First-principles data

Compound  Space group  Case  Method  Remark  Result
Mn16Si15O48C  P1  (001) surface plane  r2SCAN+U  -  surface energy 1.02 J/m2
Ti5RuNb18O36  P1  -  r2SCAN+U  the magnetic order is undecided  largest atomic moment 0.57 μB; magnetisation 0.03 T; size of the spin polarisation at Fermi level 54 %
SmTmO3  Pnma  (100) surface  band alignment in G0W0 (on r2SCAN's bands)  about 0.4 eV more on a face of like energy; 4f levels left out  ionisation energy by G0W0 at the most stable face 7.29 eV; electron affinity by G0W0 at the most stable face 0.22 eV
WDyB4  Pbam  -  HSE06 with spin-orbit coupling where it matters, at 300 K  without spin-orbit coupling  density-of-states mass of the holes in HSE06 1.12 mₑ
MoP2O7  C2  -  r2SCAN+U  -  bulk modulus 128 GPa
CdBa2Sb2  Cmc21  -  HSE06 with spin-orbit coupling  -  computed band gap 0.87 eV
Cs3LaF6  C2/m  -  DFT (r2SCAN)  -  electronic permittivity by r2SCAN 2.14
Al12EuO19  P63mc  -  DFT (r2SCAN)  the magnetic order is undecided  largest atomic moment 6.84 μB; magnetisation 0.28 T; lead of parallel spins over the best other order 0.0 meV per magnetic atom
ScB4  P4/mbm  -  r2SCAN+rVV10  -  shear modulus 107 GPa; Young's modulus 269 GPa
Ta6Sr3Si4O26  P-62m  -  hybrid DFT (HSE06)  -  computed least direct gap 4.75 eV
Ta4Ca3O12F2  R-3m  -  r2SCAN+U, scaled to measurement  -  energy of Mn²⁺'s emission from r2SCAN+U 1.92 eV
CaSnB2O6  R-3  -  DFT (r2SCAN)  -  electrons' distance to the next band at their edge 2.82 eV; holes' least distance to the next band, among the states near their edge 0.02 eV; hole mass in the lightest direction 2.47 mₑ; hole mass in the heaviest direction 9.25 mₑ; distance from the holes' edge to the other spin's 0.00 eV; holes' distance to the next band at their edge 0.32 eV